Computed values

At the HSE06 level, B₄PNSb₂ (Pmm2) shows a theoretical band-gap energy of 0.00 eV.

According to HSE06, MgAlInGeO₆ (R3) has a theoretical band-gap energy of 4.95 eV.

According to HSE06, C₁₀H₈Br₂F₂N₂Pd (P1̄) (P = 0.5 GPa) has a theoretical band-gap energy of 3.49 eV.

According to HSE12, BaAgCuPb₂ (P4/nmm) has a theoretical band-gap energy of 0.00 eV.

At the optPBE-vdW level, Co2Cu2Ni (P-1) shows a theoretical band-gap energy of 0.00 eV.

According to HSE06, CsY₅S₈ (C2/m) ((001) plane strained biaxially by -3.6%, remaining dimensions unchanged) has a theoretical band-gap energy of 2.89 eV.

According to HSE06, Sc₄Pd₅In (P4/mmm) has a theoretical band-gap energy of 0.00 eV.

At the HSE06 level, Rb₂InBiI₆ (R3) shows a theoretical band-gap energy of 1.67 eV.

At the PBEsol+DMFT level, CoAg₆Al (P4/mmm) (under biaxial strain of +2.25% in the (001) plane) shows a theoretical band-gap energy of 0.00 eV.

At the HSE06 level, Ba₃Cu₂O₅ (Immm) shows a theoretical band-gap energy of 0.00 eV.

According to HSE06, HfVSi (P4/nmm) has a theoretical band-gap energy of 0.00 eV.

At the rMS-RPBEl level, Au2SnSb (P4/mmm) shows a theoretical band-gap energy of 0.00 eV.

At the GW (G0W0@r2SCAN) level, Cd₃Be₃SSe₅ (Cm) shows a theoretical band-gap energy of 2.72 eV.

According to HSE06, Ga₄Al₃PAs₆ (R3m) (at the lattice parameters of In₄Al₃PAs₆) has a theoretical band-gap energy of 0.88 eV.

In the lab, Pd0.5Co0.5 (alloy) shows a band gap of 0 eV (metallic, no gap). At the optB88-vdW level, CoPd (P3m1) shows a theoretical band-gap energy of 0.00 eV.

According to B1WC, Ca₄HfZr₃S₁₂ (Pm) has a theoretical band-gap energy of 1.55 eV.